DFT results

hydroxylated m-ZrO2(-111) slab carrying 4.5 bridging OH per nm², reaction O-H* + Hf(MeCp)2Me(OMe) → O-Hf(MeCp)2Me* + MeOH (Hf(MeCp)2Me(OMe) = methoxo(methyl)bis(methylcyclopentadienyl)hafnium), at a gas pressure of 10 Pa, in a 1.33 nm² simulation cell; transition-state theory on HSE06-D3(BJ)//r²SCAN+rVV10 (remark: r2SCAN+rVV10 missed its lab check on sticking probabilities; a lower path may exist); log10 of the back-reaction rate constant in s⁻¹ at 250 °C 5.5; lg of the reactive collision probability at the surface at 250 °C 0.0
H-covered Ge(111), reaction SnCl4(g) + H* → SnCl3* + HCl(g) (exchange with a surface group; the two bonds swap partners) at a surface Ge atom, 1.25 nm² cell; transition-state theory on RPBE//r²SCAN+rVV10 (remark: not checked against measurements; a lower path may exist); log10 of the reaction rate per free site in s⁻¹ from the gas at 1 Torr and 300 °C -15.3; log10 of the reaction rate per free site in s⁻¹ from the gas at 1 Torr and 400 °C -12.7; log10 of the reaction rate per free site in s⁻¹ from the gas at 1 Torr and 500 °C -10.7
Mo(cyclo[CCHCHCHCHCH])(C6H6) adsorbed on Si-terminated Mo5Si3(110); r²SCAN+rVV10//rev-vdW-DF2 (remark: the same calculation in rev-vdW-DF2 missed its lab check); ΔEf (vs. Mo(s), CH4(g), H2(g)) 13.32 eV
Al in Fm-3m, No. 225, coherent twin interface on the (111) plane; LDA on r²SCAN geometries (remark: not checked against measurements); fault energy per unit area 57.2 mJ/m²
reaction Mo(CH2CHCH2)Cp(CO)2* → Mo(CH2CCH2)Cp(CO)2* + H* on Mo(321); optB88-vdW//rev-vdW-DF2 (remark: this method puts whole depositions too far uphill); ΔE of reaction with adsorbates at infinite separation -0.59 eV
the 180° domain wall on (100) in polar orthorhombic (Pca21) HfO2, with the tetragonal pattern kept and the polar layers in register, at -1% biaxial strain across the polar axis; HSE06 on r²SCAN+rVV10 geometries (remark: not checked against measurements); domain wall energy density 243.5 mJ/m²; Em of the whole wall for one step, with O retained in its cation tetrahedron 106.0 mJ/m²
In_Ta in a-Ta4N5, mean value over the sites sampled; r²SCAN (remark: not checked against measurements; a learned potential made the glass; only 2 sites gave a value; sites were chosen for an easy hop of the host's atom); attractive interaction energy with a neighbouring Ta vacancy (negative if repulsive) 0.06 eV
clean NiAl(110), surface Al atom (bonded to 6 Ni and 2 Al, and to N of the adsorbate; 0.6 Å above the adsorbate-free surface's top heavy atom) beside intact adsorbed HfCp(NMe2)3, adsorption density 1.08 nm⁻²; r²SCAN on r²SCAN+rVV10 geometries; Q_Bader of Al (ground state) 1.68 e; Bader charge on Al in the core-hole state, including the charge of the hole 0.36 e
beta-Ga2O3 in C2/m, No. 12, Hg dopant on a Ga site, global-minimum configuration found for each charge state; r²SCAN (remark: not checked against measurements); relaxation volume ΔV_rel of the +1 charge state, Fermi energy at the valence band edge 9.6 Å³; relaxation volume in charge state +1 with the Fermi level at the conduction band minimum 16.8 Å³
gas-phase dissociative ionization e⁻ + InMe2(SiH3) → InMe(SiH3)⁺ + CH3 + 2 e⁻; CCSD(T)//ωB97X-D3(BJ) (remark: not checked against measurements); thermochemical threshold at 0 K 8.59 eV
amorphous Ta2O5 surface bearing 4.7 OH groups per nm², reaction O-H* + MoO2Cl2 → O-MoOCl2(OH)* at a full inhibitor layer of bis(dimethylamino)dimethylsilane (bound by SiMe2(NMe2)2 + H* → SiC4H12N* + C2H7N; 3.1 per nm²), less one molecule per cell,, at a gas pressure of 10 Pa, in a 1.27 nm² simulation cell; transition-state theory on HSE06-D3(BJ)//r²SCAN+rVV10 (remark: not checked against measurements; one patch of a glass that a learned potential made; other bonds change too; the product can fall back, so it assumes a further step that takes 1 s; the slab has a lower form; with estimated vibrations); log10 of net reaction events per site per second at 250 °C, disregarding competing reactions -6.2; log10 of net reaction events per site per second at 400 °C, disregarding competing reactions -7.9; log10 of net reaction events per site per second at 550 °C, disregarding competing reactions -8.9
gas-phase reaction Zr(NHEt)(NMe2)3 → ZrH(NMe2)3 + HN=CHMe; transition-state theory on ωB97M(2)//PBE0-D3(BJ) (remark: not checked against measurements; the saddle lies below the separated products); log10(k∞/s⁻¹) at 200 °C -5.6; log10(k∞/s⁻¹) at 300 °C -2.4; log10(k∞/s⁻¹) at 400 °C -0.1